Simulation summary

compound  case  functional  remark  result
loss of one H atom from adsorbed CHCHC(C)O to the Mo(321) surface, leaving CCHC(C)O* and H*  -  harmonic transition-state theory on r²SCAN+rVV10//rev-vdW-DF2  the same calculation in rev-vdW-DF2 missed its lab check on barriers  decadic logarithm of the forward rate coefficient in s⁻¹ at 200 °C 8.8; decadic logarithm of the forward rate coefficient in s⁻¹ at 300 °C 9.6; decadic logarithm of the forward rate coefficient in s⁻¹ at 400 °C 10.2; log10(k_rev/s⁻¹) at 300 °C, per site at unit coverages 5.1
PF_ads → F_ads + P_ads on the (0001) surface of ruthenium  -  harmonic transition-state theory on optB88-vdW//rev-vdW-DF2  the same calculation in rev-vdW-DF2 missed its lab check on barriers  decadic logarithm of the forward rate coefficient in s⁻¹ at 200 °C 4.6; decadic logarithm of the forward rate coefficient in s⁻¹ at 300 °C 6.1; decadic logarithm of the forward rate coefficient in s⁻¹ at 400 °C 7.1; log10(k_rev/s⁻¹) at 300 °C, per site at unit coverages 5.7
step SiH4* + Cl* → SiH3* + HCl* on Rh(111) with a preadsorbed Cl coverage of 4.0 nm⁻²  slab area 1.01 × 10⁻¹⁴ cm² per cell  harmonic transition-state theory on optB88-vdW//rev-vdW-DF2  the same calculation in rev-vdW-DF2 missed its lab check on clean surfaces' barriers; an adsorbed state may be short-lived; it may split as it lands; the saddle has no imaginary mode on a rigid slab; a lower path, on which other bonds change too, may exist; DFT didn't follow the whole path  log10 of the forward rate constant in s⁻¹ at 200 °C, per site at unit coverages 10.4; log10 of the forward rate constant in s⁻¹ at 300 °C, per site at unit coverages 10.7; log10 of the forward rate constant in s⁻¹ at 400 °C, per site at unit coverages 10.9